We ran PBEsol with spin–orbit coupling on SnGaSr (P6₃/mmc) and found that its resistivity at 300 K (a) is 55 μΩ cm and its resistivity at 300 K (c) is 57 μΩ cm.

We ran DFT-r2SCAN on Al₂Ru₂LaB (P4/mmm) and found that its resistivity at 300 K (a) is 34 μΩ cm and its resistivity at 300 K (c) is 21 μΩ cm.